Within r2SCAN, an ordered alloy with Ge on 1 of 8 Ga sites in GaAs (F-43m) (neutral Ga7GeAs8 cell of symmetry F-43m, in shear on (111) along [11-2], other stresses relaxed) is found to have a true stress in shear at 21% strain of 3.92 GPa, a true stress in shear at 24.5% strain of 4.42 GPa, a true stress in shear at 28% strain of 4.83 GPa, a true stress in shear at 31.5% strain of 5.17 GPa, a true stress in shear at 35% strain of 5.40 GPa and a true stress in shear at 38.5% strain of 5.57 GPa. Within RPBE, cubic W (No. 223) (A15 structure, (001)[110] shear, all other stress components relaxed) (remark: past the first instability in r2SCAN) is found to have a true stress in shear at 45.5% strain of 20.2 GPa. Within RPBE, tetragonal BaTiO3 (No. 99) (tetragonal perovskite cell, (010) plane sheared in [101], only that shear stress nonzero) (remark: in r2SCAN the structure is unstable, or nearly so, even before it's strained) is found to have a true stress in shear at 1.4% strain of 0.08 GPa. tetragonal SiO2 (No. 92) (low cristobalite, (011)[100] shear, all other stress components relaxed) was studied in PBEsol, where its true stress in shear at 1.4% strain equals 0.47 GPa, its true stress in shear at 3.5% strain equals 1.15 GPa, its true stress in shear at 7% strain equals 2.29 GPa, its true stress in shear at 10.5% strain equals 3.39 GPa, its true stress in shear at 14% strain equals 4.46 GPa and its true stress in shear at 17.5% strain equals 5.50 GPa. trigonal Pd2Al3 (No. 164) (D5₁₃ structure, (11-20)[0001] shear, all other stress components relaxed) was studied in PBEsol (remark: the indices depend on the axes' setting, which may be turned 180° about c from the usual one), where its true stress in shear at 1.4% strain equals 0.97 GPa, its true stress in shear at 3.5% strain equals 2.38 GPa, its true stress in shear at 7% strain equals 4.58 GPa, its true stress in shear at 10.5% strain equals 6.57 GPa, its true stress in shear at 14% strain equals 8.02 GPa and its true stress in shear at 16.5% strain equals 8.67 GPa. Within PBEsol, HfSi2 (Cmcm) (C49 structure, axes c < a < b, in shear on (010) along [001], other stresses relaxed) is found to have a true stress in shear at 1.4% strain of 1.61 GPa, a true stress in shear at 3.5% strain of 3.99 GPa, a true stress in shear at 7% strain of 7.87 GPa, a true stress in shear at 10.5% strain of 11.3 GPa, a true stress in shear at 14% strain of 13.8 GPa and a true stress in shear at 17.5% strain of 15.2 GPa. hexagonal WC (No. 187) (WC-type phase, under pure shear stress on (11-20) along [0001]) was studied in PBEsol, where its true stress in shear at 1.4% strain equals 4.49 GPa, its true stress in shear at 3.5% strain equals 11.1 GPa, its true stress in shear at 7% strain equals 21.5 GPa, its true stress in shear at 10.5% strain equals 30.6 GPa, its true stress in shear at 14% strain equals 37.3 GPa and its true stress in shear at 17.5% strain equals 41.1 GPa. HfB2 (P6/mmm) (AlB2-type structure, in shear on (0001) along [1-100], other stresses relaxed) was studied in r2SCAN, where its true stress in shear at 1.4% strain equals 3.81 GPa, its true stress in shear at 3.5% strain equals 9.45 GPa, its true stress in shear at 7% strain equals 18.4 GPa, its true stress in shear at 10.5% strain equals 26.4 GPa, its true stress in shear at 14% strain equals 33.1 GPa and its true stress in shear at 17.5% strain equals 38.2 GPa. hexagonal BeO (No. 186) (WZ, (0001)[2-1-10] shear loading, other σ_ij = 0) was studied in PBEsol, where its true stress in shear at 1.4% strain equals 1.91 GPa, its true stress in shear at 3.5% strain equals 4.75 GPa, its true stress in shear at 7% strain equals 9.31 GPa, its true stress in shear at 10.5% strain equals 13.5 GPa, its true stress in shear at 14% strain equals 17.2 GPa and its true stress in shear at 17.5% strain equals 20.2 GPa. Within r2SCAN, Ti2N (P42/mnm) (anti-rutile-type structure, in shear on (010) along [001], other stresses relaxed) is found to have a true stress in shear at 18.4% strain of 21.9 GPa, a true stress in shear at 19.2% strain of 20.6 GPa and a true stress in shear at 21% strain of 19.6 GPa.